1. YRhPtSi2 (I-4m2): DFT-r2SCAN Fermi-level density of states g(E_F) in the presence of SOC 0.49 per eV per atom, spin-orbit-corrected cohesive energy E_coh 5.90 eV per atom
2. cubic ReO3 (Pm-3m): DFT-r2SCAN partial DOS of Re 5d states at E_F per eV and Re atom 0.52, partial DOS of O 2p states at E_F per eV and O atom 0.10
3. Ba2InOSb (P2_1/m): r2SCAN+rVV10 shifted to the HSE06 gap theoretical energy difference ΔE (absorption onset minus band gap) 0.16 eV, direct optical absorption onset E_onset at 10 μm⁻¹ 1.64 eV, linear absorption coefficient (direct transitions, 589 nm) 23 per μm, maximum theoretical PV efficiency for a 0.5-micrometer-thick absorber (direct absorption only) 14.2 %
4. C2Na2O6Pb (R-3): DFT-r2SCAN effective mass of conduction electrons within the a–b plane 0.71 m_e, m_e* along c 0.94 m_e
5. AuGeS (Pmn2_1): DFT-r2SCAN Fermi-level density of states g(E_F) in the presence of SOC 0.39 per eV per atom
6. K2MnNp2Se6 (C2/m): r2SCAN+rVV10 spacing between the uppermost valence band and the next one of like spin 0.01 eV
7. Au2InPt (I-4m2): DFT-r2SCAN number of 5p electrons per indium atom in filled states 2.3, barycentre of the filled part of the In 5p band referenced to the Fermi energy -4.56 eV
8. LaZr2Pt2 (I4/mmm): DFT-r2SCAN average Bader charge of La 1.39 e, average Bader charge of Zr 1.47 e, average Bader charge of Pt -2.17 e